Formula; System; Method; Remark; Result
glassy Y2Si2O7; reaction Y-O + H2O → Y-OH + H-O of one molecule with one Y-O bond, at one representative 2.19 Å Y–O bond, attacked Y coordinated by 7 O, leaving O by 1 Si and 2 Y at 108° and 141° to that bond; PBE0-D3(BJ) on r2SCAN+rVV10 geometries; "the same calculation in r2SCAN+rVV10 missed its lab check on reaction energies; a learned potential made the glass; other bonds change too; the search is unsure in glasses with a metal; the attacked bond doesn't fully break"; reaction energy (from the free gas and the empty glass, negative if favourable) 0.32 eV
amorphous SiO2 with 4.1 OH per nm²; "reaction O-H* + (O)2WF4* → (O)3WF3* + HF (later ligand exchange; following O-H* + WF6 → O-WF5* + HF and then O-H* + O-WF5* → (O)2WF4* + HF; the grafted W is bonded to two O of the surface), 1.45 nm² cell"; HSE06-D3(BJ)//r2SCAN+rVV10; "not checked against measurements; may be largely strain; one patch of a glass that a learned potential made"; "reaction energy (to the separated products) 1.09 eV; reaction energy (to the adsorbed products, before desorption) 2.05 eV"
Ru(0001) bearing 4.0 terrace Cl per nm²; etch step *RuCl + *Cl → RuCl2(g) (the Ru is an adatom, and takes Cl from the terrace), surface area of 1.01 nm² per cell; r2SCAN+rVV10; "not checked against measurements; the open-shell product is less sure"; "reaction energy (to the separated products) 4.82 eV; desorption energy of the gaseous product (from its lowest adsorbed form found) 5.02 eV"
dissociation step *CCCC → *CCC + *C on the (321) facet of Mo; -; RPBE//rev-vdW-DF2; not checked against measurements; reaction energy (each species adsorbed separately) -0.26 eV
formation of one Al adatom and one surface-bound acac ligand from Al(acac) adsorbed on Rh(111); acac: acetylacetonate; RPBE//rev-vdW-DF2; this method puts whole depositions too far uphill; reaction energy (each species adsorbed separately) 2.32 eV
Re(0001) with 3.8 F per nm² on its terrace; etch step *ReF + *F → ReF2(g) (the Re is an adatom, and takes F from the terrace), 1.05 nm² cell; rev-vdW-DF2//r2SCAN+rVV10; not checked against measurements; "reaction energy (to the adsorbed products, before desorption) -0.30 eV; reaction energy (to the adsorbed product in its lowest form found) -0.43 eV"
W(110) (clean surface); "reaction Mo(CO)6 → Mo(CO)5* + CO* at a full inhibitor layer of benzaldehyde (bound by benzaldehyde → C7H5O* + ½ H2; 2.0 per nm²), A = 1.48 nm² per cell"; rev-vdW-DF2//r2SCAN+rVV10; not checked against measurements; reaction energy (from the separated reactants to the adsorbed products) -1.31 eV
wurtzite CoO(0001) with 5.7 bridging OH per nm² (a model of cobalt's native oxide); "reaction [C5H7O2]* + MoCl5 → Cl* + [C5H7O2]MoCl4* at a full inhibitor layer of acetylacetone (enol) (bound by Hacac + OH* → C5H7O2* + H2O; 2.8 per nm²), less one molecule per cell,, 1.40 nm² cell"; optB88-vdW//r2SCAN+rVV10; "not checked against measurements; in the adsorbed product the ligand only bridges to the surface; its electronic state is in doubt; other bonds change too; this method nearly closes the oxide's gap"; reaction energy (from the separated reactants to the adsorbed products) -3.19 eV
H-transfer step from adsorbed CH3N(C)CH3 to the Co(0001) surface, CH3N(C)CH3* → CH3N(C)CH2* + H*; -; optB88-vdW//rev-vdW-DF2; not checked against measurements; reaction energy (each species adsorbed separately) 0.55 eV
bare Cu(111); "reaction MoCl5 → MoCl4* + Cl* at a full inhibitor layer of 3-hexyne (bound by hexyne → C6H9* + ½ H2; 2.7 per nm²), less one molecule per cell,, 1.48 nm² cell"; rev-vdW-DF2//r2SCAN+rVV10; "not checked against measurements; the inhibitors move aside, over an unknown barrier"; reaction energy (from the separated reactants to the adsorbed products) -2.49 eV
the reaction Mo(NH2)F3* → Mo(NH2)F2* + F* on Mo/N-terminated β-Mo2N(001); -; rev-vdW-DF2; this method puts whole depositions too far uphill; reaction energy (each species adsorbed separately) 0.37 eV
amorphous Si3N4 with surface densities of 4.3 NH2 and 4.3 NH per nm²; "reaction Ru(tmm)(CO)3 → Ru(tmm)(CO)2* + CO (Ru(tmm)(CO)3 = tricarbonyl(trimethylenemethane)ruthenium) at a full inhibitor layer of benzotriazole (bound by benzotriazole + NH2* → C6H4N3* + NH3; 3.4 per nm²), less one molecule per cell,, A = 1.16 nm² per cell"; optB88-vdW//r2SCAN+rVV10; "not checked against measurements; its edge-sharing tetrahedra may be unusually reactive; one patch of a glass that a learned potential made; the slab has a lower form"; "reaction energy (from the separated reactants to the adsorbed products) 0.23 eV; reaction energy (from the separated reactants to the separated products) 0.43 eV"